Within transition-state theory on ωB97M(2)//PBE0-D3(BJ), the gas-phase reaction Ir(iPr-amd)(CO)2 + NH3 → Ir(NH2)(CO)2 + HiPr-amd (iPr-amd: N,N'-diisopropylacetamidinato) (remark: not checked against measurements; the saddle lies below the separated products; the barrier from the reactants' complex may be much higher) is found to have a log10 of the rate per molecule in s⁻¹ under 100 Pa of the co-reactant (400 °C) of -2.3.